First-principles data

HSE gives the v(B) defect in h-BN (space group No. 194) (at the measured lattice, charge -2, spin 1/2, about Cs symmetry, nucleus: B with 3 N at 1.44 to 1.46 Å, 3.8 Å from the atom with the most spin, mean of 2 alike) (remark: in a test radical the isotropic part was over 25% off the all-electron value) a smallest-magnitude principal value of the ¹¹B hyperfine tensor of 3.97 MHz, a principal ¹¹B hyperfine coupling constant with the second-largest absolute value of 4.13 MHz, a boron-11 HFC principal value (largest in magnitude) of 6.17 MHz and a core-polarization contribution to the ¹¹B isotropic hyperfine coupling constant of -0.25 MHz.
HSE gives B(Si)–Mg(Si) in low quartz (SiO2) (charge 0, spin 1/2, about C1 symmetry, nucleus: B with 3 O at 1.35 to 1.38 Å, part of the defect, 3.04 Å from the atom with the most spin) (remark: in a test radical the isotropic part was over 25% off the all-electron value) a smallest-magnitude principal value of the ¹¹B hyperfine tensor of -0.75 MHz, a principal ¹¹B hyperfine coupling constant with the second-largest absolute value of -0.84 MHz, a boron-11 HFC principal value (largest in magnitude) of 1.32 MHz and a core-polarization contribution to the ¹¹B isotropic hyperfine coupling constant of 0.02 MHz.
HSE predicts that the B(C) defect in 3C-SiC (space group No. 216) (3C polytype, charge +1, spin 1, about C3v symmetry, nucleus: B with 4 Si at 1.93 to 2.02 Å, part of the defect and with the most spin) (remark: the ground state is unsure; in a test radical the isotropic part was over 25% off the all-electron value) has a smallest-magnitude principal value of the ¹¹B hyperfine tensor of 16.5 MHz, a principal ¹¹B hyperfine coupling constant with the second-largest absolute value of 16.5 MHz, a boron-11 HFC principal value (largest in magnitude) of -17.4 MHz and a core-polarization contribution to the ¹¹B isotropic hyperfine coupling constant of -29.6 MHz.
HSE predicts that B on Al's site next to a vacancy of Al in wurtzite AlN (space group P63mc) (charge 0, spin 3/2, about C1 symmetry, nucleus: B with 4 N at 1.59 to 1.67 Å, part of the defect, 1.59 Å from the atom with the most spin) (remark: in a test radical the isotropic part was over 25% off the all-electron value) has a smallest-magnitude principal value of the ¹¹B hyperfine tensor of -5.88 MHz, a principal ¹¹B hyperfine coupling constant with the second-largest absolute value of -8.22 MHz, a boron-11 HFC principal value (largest in magnitude) of -8.89 MHz and a core-polarization contribution to the ¹¹B isotropic hyperfine coupling constant of 0.67 MHz.
HSE gives the B(i) defect in c-Si (charge 0, spin 1/2, about Cs symmetry, nucleus: B with 4 Si at 1.98 to 2.14 Å, part of the defect and with the most spin) (remark: this charge is never the stable one; in a test radical the isotropic part was over 25% off the all-electron value) a smallest-magnitude principal value of the ¹¹B hyperfine tensor of 14.2 MHz, a principal ¹¹B hyperfine coupling constant with the second-largest absolute value of 14.3 MHz, a boron-11 HFC principal value (largest in magnitude) of 78.1 MHz and a core-polarization contribution to the ¹¹B isotropic hyperfine coupling constant of -30.7 MHz.
HSE gives B(Ga)–N(i) in wurtzite GaN (space group No. 186) (charge +1, spin 1, about Cs symmetry, nucleus: B with 4 N at 1.60 to 1.65 Å, part of the defect, 1.61 Å from the atom with the most spin) (remark: in a test radical the isotropic part was over 25% off the all-electron value) a smallest-magnitude principal value of the ¹¹B hyperfine tensor of 11.2 MHz, a principal ¹¹B hyperfine coupling constant with the second-largest absolute value of 11.5 MHz, a boron-11 HFC principal value (largest in magnitude) of 26.5 MHz and a core-polarization contribution to the ¹¹B isotropic hyperfine coupling constant of -2.60 MHz.